compound; functional; remark; result
single Co adatom on the Mo_0.75Sn_0.25 top layer of Mo(110); RPBE; "not checked against measurements; the added element's arrangement is assumed"; hopping diffusion barrier in the easiest direction 0.974 eV
single Mg adatom on Si(111), with one CH3 on each top Si atom; PBEsol; the same calculation in r2SCAN+rVV10 missed its lab check on barriers; hopping diffusion barrier in the easiest direction 0.003 eV
a single Mo adatom on two layers of pseudomorphic Ag on Ru(0001); PBEsol; "not checked against measurements; the adatom is metastable, as it's lower once it enters or rearranges the surface; the added element's arrangement is assumed"; hopping diffusion barrier in the easiest direction 0.035 eV
single iridium adatom on two pseudomorphic layers of Cu on Ir(111); RPBE; "not checked against measurements; the adatom is metastable, as it's lower once it enters or rearranges the surface; it's partly embedded in the top layer; the added element's arrangement is assumed"; "hopping diffusion barrier in the easiest direction 0.141 eV; barrier for exchange with a surface atom 0.107 eV"
isolated aluminum atom adsorbed on the graphene basal plane; r2SCAN+rVV10; this method missed its lab check on barriers; hopping diffusion barrier in the easiest direction 0.102 eV
single In atom adsorbed on clean InAs(110); PBEsol; the same calculation in r2SCAN+rVV10 missed its lab check on barriers; "hopping diffusion barrier in the easiest direction 0.282 eV; hopping diffusion barrier in the second easiest direction 0.624 eV"
single Ir atom adsorbed on clean AlN(10-10); r2SCAN+rVV10; "this method missed its lab check on barriers; assumes that the spin changes freely along the path"; "hopping diffusion barrier in the easiest direction 0.349 eV; hopping diffusion barrier in the second easiest direction 1.406 eV"
single Cu adatom on the Ta_0.75Zn_0.25 top layer of Ta(110); RPBE; "not checked against measurements; the added element's arrangement is assumed"; "hopping diffusion barrier in the easiest direction 0.410 eV; barrier for exchange with a surface atom 0.730 eV"